{"compound": "CrWB2", "space_group": "#38", "system": "(0 1 0) surface, film 4.5 angstroms in thickness", "method": "LDA", "remark": "doubtful", "average distance from each atom to its closest neighbor [Å]": 1.957, "film thickness t from the outermost nuclear positions [Å]": 2.921, "minimum atomic pair distance r_min [Å]": 1.738}
{"compound": "monoclinic sodium hydroxide", "space_group": "#11", "system": "(0 1 0) surface, film 5.1 angstroms in thickness", "method": "r2SCAN+D4", "valence band maximum below the vacuum level [eV]": 4.43}